DFT results

| crystal | system | theory | remark | result |
|---|---|---|---|---|
| a-InGaZnO₄ (cooling rate 270 K/ps) | Ga atom (bonded to 4 O; 3.93 Å from the defect) at interstitial H (charge -1; as a hydroxyl; nearest metals Ga at 2.5 Å, Ga at 2.6 Å, Zn at 2.6 Å, Ga at 2.8 Å and Zn at 2.9 Å) | HSE06 on r²SCAN geometries | such values missed their lab check; a learned potential made the glass; it may ionize in a larger cell; metals trap two of the electrons, and in HSE06 such forms are almost never as stable as charge +1 | quadrupole coupling C_Q of ⁷¹Ga 24.1 MHz |
| otherwise clean Si(001)-(2×1) surface | reaction Si2H5* → SiH(SiH3)* + H* (decomposition of an adsorbed fragment; the group's H moves to a surface Si atom that is two bonds from its site, and its Si atom bonds to a surface Si atom that is two bonds from its site) at the two atoms of one dimer (Si-Si2H5 and Si-H), 2.36 nm² cell | r²SCAN+rVV10 | not checked against measurements; a bare dimer is flat rather than buckled in some state | reaction energy (to the product, at the best site found) -0.80 eV |